formula	case	functional	remark	result
(001) face of monoclinic HfO$_{2}$, reconstructed while bare and then modified by replacing O with 2 Br at 2.8 per nm²	recoil ejection of HfBr2 from the surface, outward-normal kick to the whole HfBr$_{2}$ group incl. shared ligands, 3 Hf-O and 2 Br-Hf bonds to the surface, Hf 2.47 Å below the highest atom, 1.06 nm² cell, 0 K, one trajectory, 11.77 eV recoil, departing fragment = kicked atoms plus ligands that stayed on them, minus any that broke away	r²SCAN molecular dynamics	may be off, as the trajectory didn't conserve energy well	rise of the leaving fragment at t = 284.03 fs 3.50 angstrom; rise of the leaving fragment at t = 380.03 fs 4.02 angstrom
amorphous In-Zn oxide (In:Zn = 1:2)	Zn atom (neighbours O at 1.94, 1.98, 2.03 and 2.05 Å; nearest metal Zn at 2.97 Å), defect-free, quenched sample 5	LAK ΔSCF on r²SCAN geometries	not checked against measurements; a learned potential made the glass	Zn 2p core-level binding energy shift relative to the Zn average in the defect-free film 0.20 eV
a single Nb adatom at a close-packed step of Mo(110)	-	transition-state theory on RPBE with r²SCAN+rVV10's prefactor	the same calculation in r2SCAN+rVV10 missed its lab check on barriers	step-edge diffusion hop rate per path along the lower side of the step at 25 °C 1500 s⁻¹; step-edge diffusion hop rate per path along the lower side of the step at 100 °C 110000 s⁻¹; step-edge diffusion hop rate per path along the lower side of the step at 250 °C 1.5e+07 s⁻¹; step-edge diffusion hop rate per path along the lower side of the step at 400 °C 2.2e+08 s⁻¹
gas-phase ligand exchange CuCl + Si(CH3)3(N(CH3)2) → Cu(N(CH3)2) + SiCl(CH3)3	-	r²SCAN-D4//ωB97X-D3(BJ)	not checked against measurements	Δ$_{r}$H(298 K) 69.5 kJ mol⁻¹
α-cristobalite SiO$_{2}$(101) with a single-silanol density of 4.9 nm⁻²	band of the symmetric N-C stretch of CH3 bonded to N (3 modes per cell) at the reacting site after the step Zn-O-H* + Hf(NMe2)4 → Zn-O-Hf(NMe2)3* + HNMe2 (earlier: ZnMe2 binds at O-H and loses Me as CH4, then H2O replaces the grafted group's Me with OH, releasing CH4), slab model with a cell area of 1.6 nm²	r²SCAN+rVV10	the product may have lower forms	average length of the stretching bonds 1.457 angstrom; Cartesian interatomic force constant along the bond 19.9 eV/Å²; band composition (share of the assigned motion) 74 %
amorphous GaZnO_x (Ga/Zn = 1/1)	O atom (bonded to 2 Ga and 1 Zn at 1.80 to 1.94 Å), quenched structure 8, no defects	HSE06 on r²SCAN geometries	such values missed their lab check; a learned potential made the glass	NQCC C_Q for ¹⁷O 5.42 MHz
gaseous Ti2(OiPr)4Cl4 in the saturated vapor over solid Ti2(OiPr)4Cl4	molecular crystal in the P21/c structure, primitive cell of 2 formula units	r²SCAN+rVV10//rev-vdW-DF2	the same calculation in rev-vdW-DF2 missed its lab check on differences between like compounds; melting and decomposition are ignored; a very soft mode may overstate the entropy and pressure	mol. frac. at temp. where VP is 1 Torr 1.4e-05
bare Pt(111) surface	ordered monolayer of the amine C12H27N (R-NH2 → RNH2*, R = dodecyl), areal density 4.28 nm⁻², 2-molecule supercell	rev-vdW-DF2	this kind of calculation missed its lab check; such tilts were far too large	average cant angle of the tails, measured from the surface normal 41.5 deg